DFT results

Formula, Space group, System, Theory, Remark, Result
rutile tin dioxide, P42/mnm, -0.8% [110] uniaxial strain, PET-MAD-S 1.6 (machine-learned potential), -, energy relative to the unstrained structure 0.884 meV/atom; uniaxial tensile stress (negative in compression) -2.937 GPa
Ga4N2PAs, P3m1, "P3m1-type order, 10% pairs of dissimilar atoms", revTPSS, doubtful: it includes the strain energy of another functional's geometry, ΔE relative to the P3m1 ordered structure (40% unlike pairs) -20.45 meV/atom
Ru2CoNi2Al3, R3m, -, DFT (r2SCAN), -, volume per atom 12.4 Å3/atom
LaYAl2O6, P-3m1, -, DFT-PBEsol, -, volume per atom 12.5 Å3/atom